DFT results

mBEEF gives the B5N4P(100) surface (I-4, #82) (t_film = 9.0 Å) a calculated band gap of 1.84 eV.

r2SCAN gives ordered Sc2P0.5As0.5Bi (P2/m, #10) a lattice parameter a of 6.882 Å, a cell length b of 3.978 Å and a unit-cell edge length c of 7.127 Å.

HSE06 predicts that Zn substituting for Hg in CdHg3Se3Te (R3m) (1 in 12) has an energy of substitution of -0.94 eV.

PBEsol predicts that the Rh2CuAl3(110) surface (P4/mmm, #123) (t_film = 8.3 Å) has an average DOS within approximately ±0.2 eV of the Fermi level of 0.505 states/eV per atom.